First-principles data

L12 Ni3Ge (111) surface, ISPIN = 1; PBE; surface energy 1.6 J/m2
LiAgF6 [P-31c, #163]; DD-RSH-CAM with spin-orbit coupling; theoretical band gap 6.5 eV